First-principles data

We ran r2SCAN on Na4U3TiN8 [C2] and found that its CBM effective mass is 12.00 m_e. When AgCsF$_6$Fe [Pnma] is calculated with r2SCAN+U, the hole eff. mass (c direction) is 22 m_e. We ran HSE06 on Cu$_3$Ni$_3$Te$_8$ [R-3m] and found that its maximum magnitude of the atomic-sphere moment μ(Ni) is 0.94 Bohr magnetons. When ZnInGa4 [C2/m] is calculated with r2SCAN, the principal component of the electric field gradient at the zinc site is -4.06 ×10²¹ V/m², the (V$_{xx}$ − V$_{yy}$)/V$_{zz}$ at the Zn site is 0.14, the Zn quadrupolar coupling constant C$_Q$ (absolute value) is 12.0 MHz, the highest Zn NQR frequency is 3.58 MHz, the principal component of the electric field gradient at the indium site is -2.41 ×10²¹ V/m² and the (V$_{xx}$ − V$_{yy}$)/V$_{zz}$ at the In site is 0.13.